First-principles data

- Sr<sub>2</sub>Ni<sub>2</sub>As<sub>2</sub>N [C2/m]: r2SCAN meta-GGA shortest distance from As to its first shell of neighbours 2.358 Å, longest distance from As to its first shell of neighbours 2.383 Å
- Sc<sub>4</sub>As<sub>2</sub>Se<sub>3</sub> [C2/m]: HSE06 hybrid DFT shortest distance from As to its first shell of neighbours 2.545 Å, longest distance from As to its first shell of neighbours 2.659 Å
- B<sub>5</sub>N<sub>3</sub>As<sub>2</sub> [Cm]: r2SCAN meta-GGA shortest distance from As to its first shell of neighbours 1.960 Å, longest distance from As to its first shell of neighbours 2.061 Å
- Ga4Al2P3As3 [Pm]: r2SCAN meta-GGA shortest distance from As to its first shell of neighbours 2.419 Å, longest distance from As to its first shell of neighbours 2.455 Å
- GaB4AsSb4 [Cm]: r2SCAN meta-GGA shortest distance from As to its first shell of neighbours 2.104 Å, longest distance from As to its first shell of neighbours 2.210 Å
- Hg<sub>2</sub>Ge<sub>2</sub>PAs<sub>3</sub> [C2]: r2SCAN meta-GGA shortest distance from As to its first shell of neighbours 2.437 Å, longest distance from As to its first shell of neighbours 2.660 Å
- CaCu6As2 [P4/mmm], +3.38% shear strain between [110] and [001]: r2SCAN meta-GGA (remark: doubtful: the k-mesh, or the interpolation on it, may be too coarse) shortest distance from As to its first shell of neighbours 2.392 Å, longest distance from As to its first shell of neighbours 2.407 Å
- Fr<sub>2</sub>AsOF<sub>5</sub> [I4mm], under 4.5 GPa pressure: HSE06 hybrid DFT (remark: doubtful: two programs disagree under PBEsol) shortest distance from As to its first shell of neighbours 1.648 Å